Calculated properties

Q: What does RPBE on rescaled PBEsol geometries give for the open step edge parallel to [1-100] between (0001) terraces of Ru (space group P6_3/mmc, No. 194) (unreconstructed, monatomic height) (remark: not checked against measurements; not resolved from the numerical error)?
A: The step-step repulsion coefficient A (in an energy per length of A/w² for terraces of width w) is 198 meV Å.

Task: estimate the DFT-PBEsol result for the step edge parallel to [0-11] (vicinal tilt toward (100)) between (211) terraces of Mo (space group Im-3m, No. 229) (unreconstructed, monatomic height) (remark: not checked against measurements; not resolved from the numerical error).
Answer: step-step repulsion coefficient A (in an energy per length of A/w² for terraces of width w) -293 meV Å

Task: estimate the DFT-PBEsol result for the A-type step on the (111) surface of Rh (space group Fm-3m, No. 225) (unreconstructed, monatomic height) (remark: not checked against measurements; not resolved from the numerical error).
Answer: step-step repulsion coefficient A (in an energy per length of A/w² for terraces of width w) 194 meV Å